Q: What does harmonic transition-state theory on rev-vdW-DF2 give for the reaction Ir(EtCp)(cod)* + O* → Ir(cyclo[CCH2CH2CHCHCH2CH2CH])(EtCp)* + OH* on Ir(100) (cod: 1,5-cyclooctadiene) (remark: this method missed its lab check on barriers; an adsorbate's ring lies on the surface, and has nearly left its metal)?
A: The common logarithm of the rate constant of the back reaction in s⁻¹ per site, at 300 °C and unit coverages is -32.6.

Task: estimate the hybrid DFT (HSE06) result for an O antisite on the N site paired with Si-site B in Si₂N₂O (Cmc2₁, no. 36) (charge -1, spin 1/2, about C1 symmetry, nucleus: O with 2 Si at 1.60 to 1.64 Å, 2.92 Å from the atom with the most spin) (remark: this charge is never the stable one).
Answer: ¹⁷O isotropic hyperfine coupling constant -51.6 MHz, uniaxial hyperfine constant b of the oxygen-17 nucleus (A∥ = a + 2b) -8.22 MHz, quadrupolar coupling constant χ of oxygen-17 -5.15 MHz, EFG asymmetry parameter η 0.57, local spin population from Voronoi analysis 0.073 electrons and net s-electron spin within the atom's projector augmented-wave sphere 0.006 electrons

Task: estimate the transition-state theory on rev-vdW-DF2 with r2SCAN+rVV10's prefactor result for an isolated S atom on the clean (101̄0) surface of wurtzite-phase ZnO (remark: the same calculation in r2SCAN+rVV10 missed its lab check on barriers; assumes that the spin changes freely along the path).
Answer: k_hop,2 per path, second-easiest direction (T = 25 °C) 6.6e-10 s⁻¹, k_hop,2 per path, second-easiest direction (T = 100 °C) 1.8e-05 s⁻¹, k_hop,2 per path, second-easiest direction (T = 250 °C) 2.2 s⁻¹ and k_hop,2 per path, second-easiest direction (T = 400 °C) 1400 s⁻¹

Q: What does HSE06 on r2SCAN geometries give for an O atom (bonded to 2 Ga and 1 Zn at 1.82 to 1.99 Å) (the lower in coupling of 2 such) in a-GaZnO (Ga:Zn = 5:1) (pristine, quenched model 3) (remark: such values missed their lab check; a learned potential made the glass)?
A: The C_Q(¹⁷O) is 5.88 MHz.

Task: estimate the rev-vdW-DF2//r2SCAN+rVV10 result for the ligand transfer F* + Al(CH3)2(OCH3) → OCH3* + AlF(CH3)2, which hands OCH3 to a top Zr atom (originally bonded to 6 F) on ZrF₄ (β polymorph), (100) surface (1.54 nm² surface cell) (remark: r2SCAN+rVV10 missed its lab check on barriers; a higher saddle may lie on the way; a lower path may exist; a more strongly bound state lies off this path).
Answer: overall energy barrier, desorption included (largest energy rise from any state to any later state) 1.45 eV

Task: estimate the r2SCAN on HSE06 geometries result for Al on Hf's site next to N on O's site in HfO2 (Pca21) (charge -1, spin 1/2, on the O site with 3 Hf at a mean 2.10 Å, about C1 symmetry, nucleus: O with 4 Hf at 2.12 to 2.27 Å, 2.91 Å from the atom with the most spin) (remark: the electron may be partly the host's own).
Answer: quadrupolar coupling constant χ of oxygen-17 -1.14 MHz and local spin population from Voronoi analysis 0.020 electrons

Task: estimate the r2SCAN+rVV10 result for a surface Ge atom (bonded to 3 Ge, and to C of the adsorbate; 0.4 Å below the adsorbate-free surface's top heavy atom) beside reacted GaEt3 (split into C4H10Ga (on Ge) and C2H5 (on Ge)) on pristine p(2×2)-reconstructed Ge(100) with buckled dimers (adsorbed at an areal density of 0.78/nm²) (remark: other products may be lower).
Answer: minimum bond distance r_min(Ge–Ge) 2.47 Å, Ge-Ge bond length (max) 2.51 Å and Ge–C(ads) bond length 1.98 Å

Task: estimate the transition-state theory on HSE06-D3(BJ)//r2SCAN+rVV10 result for the reaction O-InMe2* + N2O → O-InMe(OMe)* + N2 (oxidant's insertion; following O-H* + InMe3 → O-InMe2* + CH4; the grafted In is bonded to one O and one OH of the surface) on (101)-oriented alpha-cristobalite SiO₂ with a silanol number of 4.9 OH/nm2 (all single silanols) (1.63 nm² supercell) (remark: not checked against measurements).
Answer: log10 of the reaction rate per free site (s⁻¹) from the gas phase at 1 Torr and 100 °C -24.7, log10 of the reaction rate per free site (s⁻¹) from the gas phase at 1 Torr and 200 °C -18.8, log10 of the reaction rate per free site (s⁻¹) from the gas phase at 1 Torr and 300 °C -15.0, log10 of the reaction rate per free site (s⁻¹) from the gas phase at 1 Torr and 400 °C -12.2, base-10 log of the elementary-step rate constant, in s⁻¹, from the adsorbed initial state at 100 °C -18.5 and base-10 log of the elementary-step rate constant, in s⁻¹, from the adsorbed initial state at 200 °C -12.1

Q: What does LAK on r2SCAN geometries give for a Ga atom (bonded to 4 O; 3.54 Å from the defect) at an O vacancy (charge 0; the missing O was bonded to 3 Ga; nearest metals Ga at 1.6 Å, Ga at 1.7 Å, Zn at 3.4 Å, Zn at 3.4 Å and Ga at 3.5 Å) in a-GaZnO (Ga:Zn = 2:1) (remark: such values missed their lab check; a learned potential made the glass; includes a lasting rearrangement of the glass)?
A: The NQCC C_Q for Ga-71 is 22.0 MHz.

Task: estimate the r2SCAN+rVV10 result for a single Fe adatom at a B step (with a triangular microfacet) of Rh(111) (remark: this method missed its lab check on barriers; the slab's magnetism may be an artefact).
Answer: migration barrier on the upper terrace, by hopping 0.209 eV, diffusion barrier for hopping along the lower step edge 0.452 eV, step-descent barrier by hopping, from the upper step edge 0.742 eV, Ehrlich–Schwoebel barrier for hopping (step-descent saddle energy minus terrace saddle energy) 0.614 eV, Ea for step descent by exchange (initial state at the upper step edge) 0.367 eV and ESB for descent by exchange (descent transition state relative to terrace transition state) 0.239 eV

Q: What does DFT (r2SCAN) give for an O atom (neighbours Ga at 1.88 Å (which has 4 O), Ga at 1.90 Å (5 O), In at 2.41 Å (6 O), In at 2.43 Å (5 O); 2.47 Å from the defect) at interstitial H (charge -1; as H on metal; nearest metals In at 1.8 Å, Ga at 1.9 Å, Ga at 2.3 Å, In at 2.6 Å and Ga at 3.7 Å) in a-InGaZnO (In:Ga:Zn = 3:2:1) (remark: not checked against measurements; a learned potential made the glass; usually not the lowest form at this charge; includes a lasting rearrangement of the glass; without the cell's charged background, about 0.2 eV higher per unit of positive charge; with the core hole its sign may differ)?
A: The initial-state chemical shift of the O 1s binding energy from its mean in the defect-free film is 0.23 eV and the defect-induced initial-state shift in the O 1s binding energy of the same atom is -0.47 eV.

Task: estimate the r2SCAN with HSE06 band edges result for O-site As in WO₃ (P2₁/c, no. 14) (occupying the 4e lattice site, which has 2 tungsten nearest neighbours at 1.91 Å on average, grown to best favour this defect, with arsenic and oxygen chemical potentials of 0 eV and -2.3 eV measured from their elemental values) (remark: not checked against measurements).
Answer: defect formation energy of the +6 charge state for EF at the valence band edge -12.27 eV

Q: What does ωB97M-V/SMD//B3LYP-D4 give for the Sc-N hydrolysis step in acidic wet etching of ScN (modeled by the Sc(OH)F(H₂O)-NHSc(OH)₂(H₂O) cluster) with aqueous H₃O⁺ (3 extra explicit H2O, [etchant] = 1 M, hydrolysis pathway) (remark: this method missed its lab check; includes the metal's uptake of water; the metal may hold too few waters; forms with a further bridge, which can be much lower, were left out)?
A: The ΔG(separated reactants → reactant complex) at 25 °C is -133.2 kJ/mol, the Gibbs energy of the transition state relative to the separated reactants (Sc-N breaking and H transfer, 25 °C) is -75.5 kJ/mol and the Gibbs energy ΔG of the post-reactive complex relative to the reactants at infinite separation (25 °C) is -183.5 kJ/mol.

Task: estimate the rev-vdW-DF2 on r2SCAN+rVV10 geometries result for one HCl molecule in glassy GeS₂ (most stable location in one simulation box, center-to-nearest-atom distance in undisturbed glass: 3.18 Å, shortest contact: H···S 2.30 Å) (remark: not checked against measurements; a learned potential made the glass; for the intact gas, which may also react with the glass).
Answer: insertion energy (from the gas phase, negative when bound) -0.43 eV

Q: What does rev-vdW-DF2 with HSE06 band edges give for an interstitial Mn atom in 2H-MoSe₂ (atoms exchanged with reservoirs of the pure elements) (remark: a lower state may be missing; not checked against measurements)?
A: The formation energy for EF in the middle of the band gap is 1.96 eV and the most stable charge state with the Fermi level at midgap is 2 e.

Task: estimate the hybrid DFT (HSE06) result for Ga-site Sc paired with N-site P in GaN (overall spin moment 1 μB when the defect charge is +1, 0 μB when it is 0) (remark: the pair isn't bound at some charges; from an extrapolated curve; such barriers missed their lab check, and real ones can be far lower).
Answer: hole capture barrier Eb (classical, CCD, initial charge state q = 0) 0.02 eV and hole capture barrier from Marcus theory (initial charge state 0) 0.02 eV

Q: What does harmonic transition-state theory on optB88-vdW//rev-vdW-DF2 give for the reaction Ni(CH2CHCH2)2* → Ni(CH2CHCH2)(CH2CHCH)* + H* on Al/Ni-terminated NiAl(110) precovered with 5.3 C2H5 per nm² (0.94 nm² cell) (remark: the same calculation in rev-vdW-DF2 missed its lab check on clean surfaces' barriers; the layer has a lower arrangement that the search missed; the layer rearranges into a higher form than its reference, and a lower one may exist; may be too fast, as any rise to the separated fragments isn't counted)?
A: The log10 of the forward rate coefficient in s⁻¹ at 200 °C is -6.1, the log10 of the forward rate coefficient in s⁻¹ at 300 °C is -3.0, the log10 of the forward rate coefficient in s⁻¹ at 400 °C is -0.9 and the log10 of the probability of reaction per impinging gas molecule at 300 °C, provided the layer does not block it is -14.9.

Task: estimate the DD-PBE0 on HSE06 geometries result for Y-site Si in cubic Y₂O₃ (Ia3̄, no. 206) (charge +2, spin 1/2, on the Y site with 6 O at a mean 2.28 Å, about C1 symmetry, nucleus: O with 1 Si at 1.68 Å and 3 Y at 2.48 to 2.78 Å, 2.75 Å from the atom with the most spin).
Answer: ¹⁷O isotropic hyperfine coupling constant -7.73 MHz, uniaxial hyperfine constant b of the oxygen-17 nucleus (A∥ = a + 2b) -9.25 MHz, quadrupolar coupling constant χ of oxygen-17 -3.86 MHz and local spin population from Voronoi analysis 0.050 electrons

Q: What does r2SCAN+rVV10 give for the reaction Si-O + H2 → Si-H + H-O of one molecule with one Si-O bond in glassy Hf₂Si₂O₅N₂ (at one 1.61 Å bond picked for a low transition state, with the attacked Si bonded to 3 O and 1 N, and the leaving O to 1 Si and 1 Hf at an angle of 97° to the bond, at the transition state) (remark: a learned potential made the glass; other bonds change too; the attacked bond doesn't fully break; a higher saddle may lie on the way)?
A: The imaginary frequency (rest of the glass fixed) is 392 cm⁻¹, the leaving-group distance d(Si–O_lg) at the attacked Si is 1.62 Å, the interatomic distance from the attacked Si center to the attacking H of the reacting molecule is 2.84 Å, the r(attacking H···transferred H) is 1.43 Å and the internuclear distance r from the migrating H to the leaving-group O is 1.00 Å.

Task: estimate the DFT (r2SCAN) result for Ti-site Ga in Ti₂CN (I4₁/amd, no. 141) (ordered alloy).
Answer: Ga Bader charge 1.59 e, Ga magnetic moment 0 μ_B, relaxation volume 0.7 Å^3, minimum Ga-C distance 2.12 Å and minimum Ga-N distance 2.17 Å

Task: estimate the LAK on r2SCAN geometries result for an In atom (bonded to 6 O; 3.34 Å from the defect) at interstitial H (charge -1; as H on metal; nearest metals In at 1.8 Å, In at 1.8 Å, Ga at 3.0 Å, Ga at 3.1 Å and In at 3.3 Å) in amorphous In-Ga oxide (In:Ga = 2:1) (remark: such values missed their lab check, which had only other elements; a learned potential made the glass; usually not the lowest form at this charge).
Answer: C_Q (e²qQ/h) of ¹¹⁵In -128 MHz

Q: What does PBEsol (partly with r2SCAN force constants) + T-matrix and Boltzmann transport give for Al-site Na in AlSb (q = -2, n_def = 1 × 10²⁰ cm⁻³, no scattering by free carriers) (remark: the same calculation in r2SCAN missed its lab check on dopants that give free carriers; the defect's scattering is probably a little low; rough, as an atom is too loosely held to be harmonic)?
A: The lattice contribution to the thermal conductivity at 200 K is 15.8 W/mK, the lattice contribution to the thermal conductivity at 400 K is 10.2 W/mK and the lattice contribution to the thermal conductivity at 600 K is 7.66 W/mK.

Q: What does HSE06 on r2SCAN geometries give for a Zn atom (bonded to 5 O and 1 H; to 6 O without the defect; 1.72 Å from the defect) at interstitial H (charge -1; as H on metal; nearest metals Zn at 1.7 Å, Zn at 1.7 Å, Zn at 2.6 Å, Zn at 2.7 Å and Zn at 2.9 Å) in a-InZnO (In:Zn = 1:2) (remark: such values missed their lab check; a learned potential made the glass; usually not the lowest form at this charge; includes a lasting rearrangement of the glass)?
A: The zinc-67 quadrupolar coupling C_Q is -23.6 MHz.

Q: What does HSE06 ΔSCF give for a Si atom (bonded to 4 O at 1.60 to 1.62 Å; 3.4 Å from the defect's centre; 4.1 Å into the amorphous SiO2 from the interface) at interstitial H (charge +1; 3.3 Å into the amorphous SiO2 from the interface) in a stack of amorphous Al2O3 on amorphous SiO2 (remark: atoms' shifts narrowly missed their lab check; one small model of the interface; the frozen core made Si's shifts 12% too large in test molecules)?
A: The ΔEB(Si 2p) relative to the same atom in the defect-free system is 0.91 eV.